1. rhombohedral Ba<sub>3</sub>(BO<sub>3</sub>)<sub>2</sub> (barium orthoborate) [R-3c]: DFT-r2SCAN density 4.97 g cm⁻³, formation energy with respect to competing phases 7 meV atom⁻¹, E<sub>coh</sub> 6.25 eV atom⁻¹
2. rhombohedral Mg<sub>2</sub>AlNbO<sub>6</sub> [R3]: DFT-r2SCAN bulk modulus B<sub>0</sub> 176 GPa
3. Nb3WCrSiB2 [Fmm2]: DFT (LDA) density 9.37 g cm⁻³, formation energy with respect to competing phases 21 meV atom⁻¹, D(E<sub>F</sub>) 0.40 per eV per atom
4. tetragonal NaThPd<sub>6</sub> [P4/mmm]: DFT-r2SCAN bulk modulus B<sub>0</sub> 123 GPa
5. (11-22) hexagonal Hf<sub>5</sub>Sn<sub>4</sub> surface [P6<sub>3</sub>/mcm]: DFT-r2SCAN vacuum work function 4.19 eV
6. orthorhombic La<sub>3</sub>Ge<sub>5</sub> [Cmcm]: DFT-r2SCAN density 6.76 g cm⁻³, formation energy with respect to competing phases 50 meV atom⁻¹, E<sub>coh</sub> 4.70 eV atom⁻¹, D(E<sub>F</sub>) 0.65 per eV per atom
7. Cu7Au5 [C2/m], (40-1) surface: DFT-r2SCAN γ<sub>surf</sub> 1.18 J/m^2
8. rhombohedral Ca<sub>3</sub>Bi<sub>2</sub>Al<sub>2</sub>O<sub>3</sub> [R32]: DFT-r2SCAN formation energy per atom -2.17 eV atom⁻¹